Computed values

With r2SCAN+D3(BJ), we obtain for SbS2 in C2/m (+0.5% biaxial strain in the (001) plane) a calculated E<sub>g</sub> (direct) of 0.975 eV.